formula & symmetry & case & functional & remark & result \\
\hline
4H-SiC & P63mc & Ga on Si's site next to a vacancy of Si, on the hexagonal site of Si and the quasi-cubic site of Si, net spin 3 μB at charge -2 and 2 μB at charge -3 & DD-r2SCAN & the spin is unsure; the pair isn't bound at some charges; such values missed their lab check & structural relaxation energy of the q = -2 state from the atomic positions of the q = -3 state 0.35 eV; HR factor, q = -2, starting at the q = -3 geometry 4.8; effective mode energy in charge state -2, one-dimensional -2/-3 configuration coordinate 64 meV; structural relaxation energy of the q = -3 state from the atomic positions of the q = -2 state 0.35 eV; HR factor, q = -3, starting at the q = -2 geometry 4.6; effective mode energy in charge state -3, one-dimensional -2/-3 configuration coordinate 68 meV \\
monoclinic hafnia & #14 & hydrogen–oxygen defect pair (H$_{i}$–O$_{i}$), spin state with total moment 1 μB for defect charge 0 and 0 μB for defect charge -1 & DFT-r2SCAN & one charge is never the lowest (negative U); from an extrapolated curve; such values missed their lab check & structural relaxation energy of the q = 0 state from the atomic positions of the q = -1 state 1.18 eV; HR factor, q = 0, starting at the q = -1 geometry 36 \\